Computed values

Calculations on Ba2Ga3PbH3 (space group P3m1) with r2SCAN yield a magnetization M of 0.00 Bohr magnetons per atom.

Calculations on PbTa2S2 (space group P-6m2) with r2SCAN+rVV10 (remark: the magnetic order is undecided) yield a magnetization M of 0.19 Bohr magnetons per atom.

With r2SCAN, we obtain for CuZnBS3 (space group C222) a magnetization M of 0.00 Bohr magnetons per atom.

With PBE, we obtain for RbLiBeCl4 (space group I222) a magnetization M of 0.00 Bohr magnetons per atom.